Calculated properties

Compound & Case & Method & Remark & Si-N distance at the transition state (a bond that the reaction forms) [Å] & O-H distance at the transition state (a bond that the reaction forms) [Å] & N-H distance at the transition state (a bond that the reaction breaks) [Å] & Si-O distance at the transition state (a bond that the reaction breaks) [Å] \\
\hline
amorphous SiO2 with a surface OH density of 4.1 nm⁻² & etch step (*O)2SiF2 + NH3(g) → (*O)SiF2(NH2) + *OH (NH3 breaking the Si-O back bond; once the site has reacted with 1 HF), reacting Si: initial d(Si-F) = 1.57, 1.58 Å, d(Si-O) = 1.59, 1.61 Å, 1.59 Å bond broken, 1.45 nm² supercell & r2SCAN+rVV10 & one patch of a glass that a learned potential made; one site of one small amorphous model; other bonds change too; the saddle covers only part of the step; the surface is metastable, as it has a lower form & 1.80 & 1.97 & 1.03 & 3.27 \\